Calculated properties

[r²SCAN] Ti₃V₃Sn₂ (R32): D(E_F) = 0.86 per eV per atom
[r²SCAN] Zr3TiSb2P2 (P3m1): real part of the dielectric function at 633 nm = 5.1, imaginary part of the dielectric constant at a wavelength of 633 nm = 17
[r2SCAN+rVV10] stannite Cu₂CdSiTe₄: tellurium 5s band centre (filled states only, valence band top at zero) = -11.78 eV, per-atom electron population of the occupied Te(5p) states = 4.6, tellurium 5p band centre (filled states only, valence band top at zero) = -3.31 eV
[r²SCAN] La2WO6 (C2/c): shortest W–O bond length = 1.80 Å, shortest La–O bond length = 2.32 Å